According to PBE0, Cs3AsO4 [Imm2] has a net magnetization of 0.00 μ_B/atom. According to PBEsol, for the best-conducting or the mean polarisation, barium palladium germanide (BaPd2Ge2) [I4/mmm] (wavelength: 633, thickness: 10) (remark: above a zero of ε1 at 1.44 eV that is too damped to count) has a lowest plasmon energy for the electric field along the most conductive direction or averaged over directions of 11.87 eV. According to strained cells' levels (r2SCAN, without spin-orbit coupling), rhombohedral BaTiO3 (temperature: 300, bands: hse06, carriers: holes, doping: 19) has a DP constant for holes of 1.1 eV. According to r²SCAN, MgMo2CH4 [R-3m] has a net magnetization of 0.00 μ_B/atom. According to an optimally tuned hybrid with spin-orbit coupling, mercury niobium chloride (Hg2NbCl7) [Cc] has a theoretical energy band gap of 3.37 eV. At the HSE level, CsTl(NO3)2 [Pmm2] shows a theoretical smallest valence-to-conduction band separation at the same k-point of 4.95 eV. At the r²SCAN level, CaMgC6P [P3m1] (wavelength: 633, thickness: 10) shows a plasma energy (minimum over polarisation directions) of 0.76 eV, an optical transmission window width above the lowest-energy plasmon of 0.17 eV, a reflectance (633 nm) of 11 %, a −ε_1/ε_2 at 633 nm of 0.00, a lightness in CIE L*a*b* colour space of 41 and a CIELAB a* of 0.00. At the r2SCAN+rVV10 level, Fr2Pb2O3 [I213] shows a dn_avg/dP of 33.63 10⁻³ per GPa, a highest photoelastic stress coefficient of 58.3 per TPa, a maximum acousto-optic figure of merit M_2 for longitudinal waves of 74.81 10⁻¹⁵ s³/kg and a highest value of the Brillouin figure n⁷p²/(ρv) of 343.6 10⁻⁹ m² s/kg. According to isotropic Eliashberg theory in PBEsol, maldonite (Au2Bi) has a T_c (isotropic Migdal–Eliashberg) of 0.4 K. Experimentally, Au2Bi (Fd-3m) has a superconducting temperature of 1.8 K. At the rev-vdW-DF2 level, SbAsO4 [P21/m] shows an E_f of -1.34 eV per atom. According to phonons alone in r2SCAN, at 300 K, D022 ZrAl3 [I4/mmm] has an electron mean free path λ at room temperature (r2SCAN) of 14.9 nm. According to HSE, double perovskite Cs2AgAsCl6 has a theoretical smallest valence-to-conduction band separation at the same k-point of 3.28 eV, a density of 3.78 g cm⁻³ and a decomposition energy (negative if stable) of 18 meV/atom. According to r2SCAN, of the electrons alone, at long wavelengths, CsSeCN [P4mm] has a birefringence of 0.329 and a refractive index of 1.692. According to r2SCAN+rVV10, potassium copper selenide (KCuSe) [P63/mmc] has a density of 4.27 g cm⁻³, a decomposition energy (negative if stable) of 11 meV/atom and a cohesive energy of the solid of 3.39 eV per atom. At the optB86b-vdW level, 4H-PbI2 shows a density of 6.04 g cm⁻³. Experimentally, PbI2 (hexagonal, layered, P-3m1) has a density of 6.2 g/cm³. According to r2SCAN+rVV10, averaged at 300 K, CaMg5Sb2As2 [P-3m1] has an average hole effective mass of 1.04 m_e. At the a calculation of effective masses (r2SCAN on HSE06's structure, without spin-orbit coupling) level, Mg3Ga2O6 [C2/m] shows an effective hole mass m_h* along the direction of smallest mass of 0.77 m_e, a hole effective mass in the heaviest direction of 44.48 m_e, a splitting between the top two valence bands at the VBM of 0.44 eV, a smallest splitting between the lowest and next conduction bands near the conduction band minimum of 3.54 eV and a smallest energy separation to the next band among states near the valence band maximum of 0.16 eV. According to r2SCAN, of the electrons alone, at long wavelengths, Sr2NF [I41/amd] has a refractive index of 2.131 and a birefringence of 0.135. According to r²SCAN, CoB2N2 [P3m1] (remark: the magnetic order is undecided) has a maximum atomic magnetic moment μ_max of 2.04 μ_B, a magnetisation μ_0M of 0.62 T, an absolute spin polarisation at the Fermi level of 48 % and an energy change from FM to the most stable non-FM ordering of 0.0 meV per magnetic atom. At the r²SCAN level, sodium zirconium oxide (Na6ZrO5) [I4mm] shows an electronic dielectric permittivity ε_el (r2SCAN meta-GGA) of 2.95. At the rev-vdW-DF2 level, strontium copper oxide (SrCu3O4) [Pmmm] shows an E_f of -1.23 eV per atom. At the r2SCAN+rVV10 level, SrIBr [Pbcm] shows an E_f of -2.19 eV per atom. At the r2SCAN, averaged at 300 K level, Sn2SeS [R3m] shows an average hole effective mass of 0.22 m_e. According to r2SCAN+rVV10, potassium gold scandium iodide (K2AuScI6) [P4/mmm] has an E_f of -1.11 eV per atom. At the r2SCAN+D4 level, Sb3AsO2S4 [P1] shows an energy separation between the VBM and the opposite-spin valence band edge of 0.00 eV. According to r2SCAN, averaged at 300 K, Ta2NbN3S3 [P-1] has an average hole effective mass of 0.29 m_e. At the r²SCAN level, Li2PbTeO6 [R3] shows a net magnetization of 0.00 μ_B/atom. According to r2SCAN+rVV10, cesium silver chloride (Cs2AgCl3) [Immm] has a theoretical smallest valence-to-conduction band separation at the same k-point of 3.01 eV. At the r²SCAN level, rubidium potassium palladium phosphide (RbKPdP2) [Cmcm] shows an E_f of -0.65 eV per atom. According to r2SCAN, of the electrons alone, at long wavelengths, CuIn3Ir2S8 [Imm2] has a refractive index of 3.047 and a birefringence of 0.144. According to r2SCAN, static, by perturbation theory, NbO2Cl [Ama2] has a powder average of the second-order non-linear coefficient d at zero frequency of 12.90 pm/V and a largest zero-frequency second-harmonic coefficient d for co-polarized fields of 27.17 pm/V. At the r2SCAN+rVV10 level, potassium gold bromide (KAuBr2) [I4/mcm] shows a net magnetization of 0.00 μ_B/atom.